Simulation summary

## Co2PtNi8(001) surface in C2/m, #12, t_film = 16.1 Å
r2SCAN results
net magnetic moment: 0.92 μB/atom

## FeCo7Pd4 in P3m1, #156, Zn incorporated on the Co sublattice (site 1 of 7), doped with 14.3% zinc
HSEsol results
density of states within about 0.4 eV of the Fermi level: 0.353 states/eV per atom
spin polarisation near the Fermi level: -34.28 %
net spin moment of the cell: 16.47 μB
largest spin moment on one atom: 3.290 μB

## HfTaTi2Se8 in Cm, #8, two-dimensional crystal, 2L
r2SCAN+D3(BJ) results
mean distance to the nearest neighbour: 2.564 Å
height between the outermost atoms: 9.367 Å
mean spacing of the layers: 6.156 Å

## ordered Zr0.5Ti0.5O2(001) surface in P21, #4, t_film = 10.2 Å
PBEsol results
electron affinity: 1.48 eV

## D022 TaPd3, Be incorporated on the Pd sublattice (site 2 of 2), 1 out of 27
r2SCAN results
lattice constant a: 3.866 Å
lattice constant c: 8.069 Å
mean distance from the doped site to its 12 nearest neighbours: 2.730 Å
change in volume per atom: -0.673 %

## RbSnCl3 in P21/m, (100) surface, 5.5 Å film
r2SCAN results
surface energy: 0.12 J/m2

## RhCo(100) surface in I41/amd, #141, t_film = 5.4 Å
HSE06 results
density of states within about 0.2 eV of the Fermi level: 0.336 states/eV per atom
spin polarisation near the Fermi level: -56.17 %
largest spin moment on one atom: 2.247 μB

## Ti2TaAlC2 in P-3m1, #164
PBEsol results
density of states within about 0.4 eV of the Fermi level: 0.331 states/eV per atom